Calculations on a 2D sheet of AsSeCl (space group C2/m) (3 layers) with PBEsol+D3 yield an electron effective mass of 0.24 m_0.
With HISS+SOC, we obtain for the Ga2InBaGe(100) surface (space group C2) (4.8 Å film) a theoretical band-gap energy of 0.0 eV.
With PBEsol, we obtain for the TaVO4(001) surface (space group P2_1/c) (5.0 Å film) a magnetization M of 0.3 μ_B/atom.
With r2SCAN+D3(BJ), we obtain for a 2D sheet of Ga2TeSe (space group C2/m) (2 layers) a cleavage energy Ecl of 0.3 J/m².
Calculations on Al7Cu2Y2Ca (space group C2/m) with PBEsol yield an electronic DOS in a window of about ±0.4 eV centered on the Fermi energy of 0.413 states/eV per atom.
Calculations on SnVO2 (space group R-3m) with HSE06 yield an electronic DOS in a window of about ±0.4 eV centered on the Fermi energy of 0.105 states/eV per atom, a spin polarization near EF of 3.28 % and a maximum local spin moment of 1.694 Bohr magnetons.
With HSE06, we obtain for Sr4Si3GeF4 (space group Pm) an E_mix (ref. SrGeF and SrSiF, both R-3m) of 2.126 meV per atom.
With r2SCAN+D3(BJ)-ATM, we obtain for Zn6MgS6Se (space group R3m) a theoretical widest gap in the density of states around EF of 2.236 eV and a theoretical ε(lowest unoccupied) − ε(highest occupied) of 2.236 eV.
Calculations on P substituting for S in UOS (space group P4/nmm) (1 in 8) with HSE06 (remark: doubtful) yield an electronic DOS in a window of about ±0.4 eV centered on the Fermi energy of 0.239 states/eV per atom and a spin polarization near EF of 81.77 %.
Calculations on neutral V_Y in Zn4YMg (space group P6/mmm) (36-atom cell, from the pure elements) with MS-PBEl (remark: doubtful: it includes the strain energy of another functional's geometry) yield a formation energy E_f of 3.5 eV.
With HSE06, we obtain for a neutral O vacancy (next to 2 Mg and 4 Ni) in Mg5CuNi2O8 (space group P4/mmm) (32-atom cell) a M_tot per cell of 8.072 Bohr magnetons and a maximum local spin moment of 1.630 Bohr magnetons.
Calculations on neutral Se_S (site 1 of 5) in Mo3S5Se (space group P3m1) (36-atom cell, from the pure elements) with rVV10 yield a formation energy E_f of 0.5 eV.
With PBEsol, we obtain for a neutral La vacancy (site 1 of 4) in H-type La2Si2O7 (space group P-1) (44-atom cell) a M_tot per cell of 3 Bohr magnetons and a maximum local spin moment of 0.451 Bohr magnetons.
With LDA, we obtain for the Co3Ge2(10-11) surface (space group R-3m) (4.2 Å film) an E_vac − EF of 4.6 eV.
Calculations on WSSe (space group Pmma) with PBEsol (remark: doubtful: it includes the strain energy of another functional's geometry) yield a heat of formation of -0.8 eV atom⁻¹.
With r2SCAN, we obtain for As substituting for Te in Hg3Se2Te (space group Pmm2) (1 in 4) a substitution energy E_sub of 1.0 eV.